DFT results

crystal & symmetry & case & method & result \\
\hline
RbCaCl3 & Pnma & - & r2SCAN+rVV10 & shallow-donor binding energy in the hydrogenic effective-mass approximation 217.67 meV; donor Bohr radius 5.8 Å; effective static dielectric constant seen by a point charge 6.5 \\
hafnium silicon telluride & P4/nmm & scheme: MBD-FI, parts: layers & HSE06+MBD-FI (on r2SCAN+D4's structures) & HSE06+MBD-FI exfoliation energy 27.2 meV/Å² \\
AlMoO$_{3}$ & R$\bar{3}$ & (2$\bar{1}$$\bar{1}$3) surface & r2SCAN+U & surface energy per unit area 1.79 J/m² \\
ThNH & P4/nmm & - & r2SCAN & density 8.64 g/cm^3; energy above the lowest-energy combination of other phases 47 meV atom⁻¹; cohesive energy 5.77 eV per atom \\
Ti$_{2}$TaC$_{3}$ & P$\bar{3}$m1 & - & r2SCAN & density 8.25 g/cm^3; energy above the lowest-energy combination of other phases 20 meV atom⁻¹; cohesive energy 7.62 eV per atom; density of states at the Fermi energy 0.23 per eV per atom \\
Cu$_{3}$Be$_{8}$Al & R3m & - & r2SCAN & density 4.39 g/cm^3; energy above the lowest-energy combination of other phases -12 meV atom⁻¹; cohesive energy 3.94 eV per atom; density of states at the Fermi energy 0.14 per eV per atom \\
BiMgTe & R$\bar{3}$m & - & r2SCAN & incompressibility 18 GPa \\
Ac2TeSe & R-3m & - & r2SCAN+rVV10 & E$_{surf}$ for the lowest-energy termination of the most easily formed face 0.64 J/m²; work function of the most stable termination of the lowest-energy surface 2.38 eV \\
ZnBeSiO$_{4}$ & R3 & - & HSE06 & calculated smallest direct band-gap energy E$_{g}$,dir 6.14 eV \\
Pd$_{3}$Hg & Cmmm & - & r2SCAN & formation energy per atom -0.12 eV per atom \\
Ir3Pt5P3 & Pmmm & - & r2SCAN & calculated energy band gap 0.00 eV \\
CsScGaThTe2 & P3m1 & - & r2SCAN & density 5.90 g/cm^3; cohesive energy 4.04 eV per atom; density of states at the Fermi energy 0.112 per eV per atom \\